Simulation summary

Formula, Case, Functional, Remark, Vertical ionization energy [eV], IP_ad [eV], Vertical electron affinity [eV], EA_adiab [eV], Vertical detachment energy (VDE) of the anion [eV]
gaseous BiCl, name: bismuth monochloride, CCSD(T)//ωB97X-D3(BJ), not checked against measurements, 8.17, 8.18, 1.43, 1.65, 1.64